GaNd₃O₆ in #36; r2SCAN; strongest Raman line: 533 cm-1; strongest Raman line percent of area: 11; strongest Raman line efficiency: 43 ×10⁻⁹ per cm per sr; total Raman efficiency: 380 ×10⁻⁹ per cm per sr; mean electronic permittivity: 4.00
Bi₂SiO₅ in #36; r2SCAN; strongest Raman line: 99 cm-1; strongest Raman line percent of area: 22; strongest Raman line efficiency: 180 ×10⁻⁹ per cm per sr; total Raman efficiency: 820 ×10⁻⁹ per cm per sr; mean electronic permittivity: 4.55
Mg₂BaSb₂ in #164; r2SCAN+rVV10 and r2SCAN; strongest Raman line: 73 cm-1; strongest Raman line percent of area: 64; strongest Raman line efficiency: 2200 ×10⁻⁹ per cm per sr; total Raman efficiency: 3400 ×10⁻⁹ per cm per sr; mean electronic permittivity: 8.78
SrP in #189; r2SCAN+rVV10 and r2SCAN; strongest Raman line: 371 cm-1; strongest Raman line percent of area: 27; strongest Raman line efficiency: 530 ×10⁻⁹ per cm per sr; total Raman efficiency: 2000 ×10⁻⁹ per cm per sr; mean electronic permittivity: 6.67